DFT results

orthorhombic Cu2 O3 Si1 (Cmc2_1) ((100) biaxial strain, ε∥ = +1.6%, ε⊥ = 0) was studied in PET-MAD-S 1.6+D3(BJ) (machine-learned potential) (remark: without LO-TO splitting), where its highest optical phonon frequency at Γ equals 1122 cm^-1.